Within r2SCAN, the (0001) surface of CaNb3O6 (space group P6322) is found to have a work function of 1.1 eV.

Within PBEsol, thallium metaniobate (space group P4mm) is found to have a volume of 16 Å³ per atom.

Within RPBE, the (110) surface of W5Ge3 (space group I4/mcm) is found to have an adsorption energy of O by RPBE of -1.01 eV, an adsorption energy of C by RPBE of 1.11 eV and an adsorption energy of C less that of O by RPBE of 2.12 eV.

Within r2SCAN, Ru8H (space group P-1) is found to have a density of 12.02 g/cm³, an energy above competing phases of 66 meV/atom, a cohesive energy of 5.78 eV/atom and a states at Fermi level of 0.79 per eV per atom.

a (0001)-oriented Al2HgAg3 surface (space group P-6m2) was studied in r2SCAN, where its work function equals 4.3 eV.

HfGe8Si3Se24 (space group P1) was studied in r²SCAN+rVV10, where its net moment equals 0.0 μB per atom.

Within r2SCAN, Au2ReTa4 (space group I4/mmm) is found to have a shear modulus of 85.2 GPa and a Young's modulus of 228 GPa.

Al2Si2Se7 (space group C2) was studied in r2SCAN, where its bulk modulus equals 28 GPa.